RuNi (space group R-3m), (11-20)-oriented surface, 5.2 Å slab
functional: DFT (r2SCAN)
vacuum work function: 4.57 eV

CsCl-type HfRu, (110)-oriented surface, 6.8 Å slab
functional: DFT (PBE)
density of states within about 0.2 eV of the Fermi energy: 0.620 states/eV per atom

NiAgIn (space group P3m1), (11-20)-oriented surface, 6.6 Å slab
functional: DFT (r2SCAN)
surface energy: 0.95 J/m²

rock-salt TiN (space group Fm-3m)
functional: DFT (r2SCAN)
density of states within about 0.4 eV of the Fermi energy: 0.425 states/eV per atom

SnSi4 (space group C2/m)
functional: MACE-MPA-0 (machine-learned potential)
volume per atom: 23.1 A^3/atom

ordered CsCd0.5Hg0.5Cl3 (space group Fm-3m)
functional: RPBE
remark: doubtful
orientationally averaged effective hole mass (harmonic average): 0.637 m_e

ScCu2InO4 (space group P-3m1), magnesium incorporated on the copper sublattice (Mg_Cu), 25% Mg-doped
functional: DFT (PBE)
lattice constant a: 3.297 angstrom
unit-cell parameter c: 11.72 angstrom
average distance from the dopant site to its 2 nearest neighbors: 1.975 angstrom
lattice volume change on a per-atom basis: 1.894 %

Ga3PAsSb (space group P3m1)
functional: DFT (PBE)
lowest zone-center optical phonon frequency (negative if imaginary): 43.77 cm-1